Simulation summary

## reactant complex of the gas-phase reaction HfCpCl3 + C6H5OH → Hf(OC6H5)Cl3 + CpH, singlet; second reactant: a molecular model of a phenolic hydroxyl; surface modeled: an oxidised carbon mask, or a resist
ωB97X-D3(BJ) results
ΔS with respect to the free reactants at 298 K and 1 bar: -190.6 J/(mol K)
Hirshfeld fragment charge (first reactant): -0.17 e

## [Hg(NH2OH)(H2O)5]²⁺(aq), distorted octahedral, singlet, ligand bound by 1 amine N, protonated at O on N; ligand, in any protonation state: hydroxylamine
ωB97M-V/SMD//B3LYP-D4 with no outer waters results
Hg–ligand Wiberg bond order (amine N donor): 0.32
lowest Hg–O(H2O) WBI: 0.04
max. WBI(Hg–OH2): 0.17

## gas-phase dissociative ionization e⁻ + Ta(tBu)F4 → TaF4 + tBu⁺ + 2 e⁻
r2SCAN-D4//ωB97X-D3(BJ) results
remark: not checked against measurements
thermodynamic threshold (T = 0 K): 9.25 eV

## TiN (100), bare, reaction RuO4 → RuO4* (between the inhibitors) at a full inhibitor layer of acetylacetone (enol) (bound by Hacac → C5H7O2* + ½ H2; 3.4 per nm²), 1.78 nm² periodic slab, gas held at 10 Pa
transition-state theory on r2SCAN+rVV10 results
remark: not checked against measurements; each molecule is taken to wait as the bound ion; from a constrained structure, not a true saddle; other bonds change too; the top may be a constrained point on the way into the layer; with estimated vibrations
decadic logarithm of the reverse reaction rate constant, k in s⁻¹, at 250 °C: -14.6